DFT results

## low-density amorphous structure of InGaZnO4 at 4.75 grams per cubic centimetre, H atom (neighbours In at 2.03 Å (which has 5 O), In at 2.07 Å (5 O), In at 2.35 Å (4 O); nearest O at 2.64 and 2.70 Å) at an O vacancy holding one H (charge +1; as H on metal; the missing O was bonded to 3 In; nearest metals In at 2.0 Å, In at 2.2 Å, In at 2.3 Å, Ga at 3.2 Å and Zn at 3.6 Å)
DFT-r2SCAN results
remark: such values missed their lab check, which had only other elements; a learned potential made the glass
²H QCC (C_Q): 0.028 MHz
EFG asymmetry parameter η: 0.45